crystal  space group  system  theory  remark  result
4H-SiC  P63mc  Be on Si's site, 4H polytype, charge 0, spin 1, on the hexagonal site of Si, about Cs symmetry, nucleus: C with 4 Si at 1.89 to 1.91 Å, 3.01 Å from the atom with the most spin, mean of 2 alike  PBEsol on HSE06 geometries  -  isotropic ¹³C hyperfine coupling a 3.05 MHz; axial ¹³C hyperfine coupling b (A∥ = a + 2b) 2.91 MHz; net spin on the atom (in its Voronoi cell) 0.057 electrons
diamond (C)  -  complex of a substitutional Mg impurity and a substitutional Si impurity (MgC–SiC), charge +1, spin 1/2, about Cs symmetry, nucleus: C with 3 C at 1.47 to 1.66 Å and 1 Mg at 1.82 Å, 2.97 Å from the atom with the most spin, mean of 2 alike  HSE  probably depends on the cell's size  isotropic ¹³C hyperfine coupling a 7.88 MHz; axial ¹³C hyperfine coupling b (A∥ = a + 2b) 5.84 MHz; net spin on the atom (in its Voronoi cell) 0.045 electrons; net s spin on the atom (in its PAW sphere) 0.002 electrons; net p spin on the atom (in its PAW sphere) 0.030 electrons